| Crystal | Symmetry | Method | Remark | ΔE_mix vs. Pnnm NaHF2 and Pnnm NaHCl2 [meV/atom] |
|---|---|---|---|---|
| Cl3FH2Na2 | Pm, #6 | r²SCAN | doubtful: the cell and its end members may not have kept one structure | 19.69 |